Calculations on the band of the rock of CH2 bonded to C and N (mixed with the rock of CH3 bonded to C; 3 modes per cell) at the reacting site after the step Si-H* + Hf(NEtMe)4 → Si-Hf(NEtMe)3* + HNEtMe on Si(100)-(2×1), with one H on each dimer atom (1.2 nm² cell) with r2SCAN+rVV10 (remark: not checked against measurements; this method's intensities are noisy on Si and Ge, and weak ones by twofold or more; the product may have lower forms) yield an I$_{IR}$ per cell (E ⊥ surface) of 0.5 km/mol. Calculations on the band of the skeletal bend at CH bonded to two C and Hf (mixed with the skeletal bend at Hf bonded to five C, two N and O; bend of CH bonded to two C and Hf; the higher in wavenumber of 2 such; 2 modes per cell) at the reacting site before the step O-Hf(C5H5)(NMe2)2* → O-HfH(C5H5)(NMe2)* + MeN=CH2 (earlier: HfCp(NMe2)3 binds at O-H and loses NMe2 as HNMe2) on α-cristobalite SiO$_2$(101) slab bearing 4.9 single silanols (≡Si-OH) per square nanometer of surface (cell area 1.6 nm²) with rev-vdW-DF2 (remark: not checked against measurements) yield an I$_{IR}$ per cell (E ⊥ surface) of 0.3 km/mol. With r2SCAN+rVV10, we obtain for the band of the symmetric N-H stretch of NH2 bonded to Hf and Si (one mode per cell) at the reacting site after the step N-H* + Hf(NEtMe)4 → N-Hf(NEtMe)3* + HNEtMe on β-Si3N4(0001) with 6.0 NH2 and 6.0 NH per nm² (1.5 nm² cell) (remark: not checked against measurements; the product may have lower forms) an I$_{IR}$ per cell (E ⊥ surface) of 0.0 km/mol. Calculations on the band of the antisymmetric deformation of CH3 bonded to N (mixed with the umbrella of CH3 bonded to N; the higher in wavenumber of 2 such; 2 modes per cell) at the reacting site after the step SiMe3(NMe2) → SiMe3* + NMe2* on adsorbate-free ($\bar{1}$11) face of monoclinic-phase HfO$_2$ (cell area 1.3 nm²) with rev-vdW-DF2 (remark: not checked against measurements; the product may have lower forms) yield an I$_{IR}$ per cell (E ⊥ surface) of 4.7 km/mol.